Calculated properties

According to PBEsol, VPd6CuAu (Cm) has a formation energy of -0.15 eV/atom.
At the PBEsol level, the Ti-Ru-Fe-Al compound TiRuFeAl (F-43m, No. 216) shows a formation energy of -0.60 eV/atom.
At the PET-OMat-S (machine-learned potential) level, the Ti-Pt-Cu compound TiPt2Cu (I4/mmm, No. 139) shows a formation energy of -0.76 eV/atom.
At the SevenNet-l3i5 (machine-learned potential) level, Zr4SiGeAs2Te4 (I-42m, No. 121) (remark: doubtful: it includes the strain energy of another functional's geometry) shows a formation energy of -0.85 eV/atom.
According to PBEsol, MgP4 (P21/c) has a formation energy of -0.32 eV/atom.
At the r2SCAN level, BaNiGe (barium nickel germanide) (P4/nmm, No. 129) shows a formation energy of -0.51 eV/atom.
At the PET-MAD-S 1.6 (machine-learned potential) level, Ti3VC2P2 (P3m1, No. 156) shows a formation energy of -1.11 eV/atom.
At the PBEsol level, Zr8MoWGe6 (I-42m) shows a formation energy of -0.76 eV/atom.
According to HSE06, NiBiO4 (I41md) (remark: doubtful: it includes the strain energy of another functional's geometry) has a formation energy of -0.77 eV/atom.
According to r2SCAN, YSc2Te4 (C2/m) has a formation energy of -1.52 eV/atom.
According to HSE06, the Fe-Ir-Co compound FeIrCo4 (Pmmm, No. 47) (remark: not the ground state; doubtful: it includes the strain energy of another functional's geometry) has a formation energy of -0.08 eV/atom.
According to rev-vdW-DF2, Hf2Zr2S7Se (Cm, No. 8) has a formation energy of -1.67 eV/atom.
At the LDA level, CsKTi2O12I2 (C2) (remark: doubtful: it includes the strain energy of another functional's geometry) shows a formation energy of -1.83 eV/atom.
According to r2SCAN, HfTiN2 (hafnium titanium nitride) (P-3m1, No. 164) has a formation energy of -1.96 eV/atom.
At the r2SCAN level, VMoP2 (vanadium molybdenum phosphide) (P-3m1, No. 164) shows a formation energy of -0.79 eV/atom.
According to MACE-MPA-0 (machine-learned potential), Sn3Si3N8 (Pm, No. 6) has a formation energy of -0.38 eV/atom.